First-principles data

six-coordinate site of α-AlF3(01-12), reaction Al* + 3 F* + CO(g) → Al vacancy + AlF3(CO)(g) at a top Al atom (originally bonded to 6 F), surface unit cell of 1.92 nm² / r2SCAN+rVV10 (remark: not checked against measurements) / energy change of the overall reaction per etched atom: 5.02 eV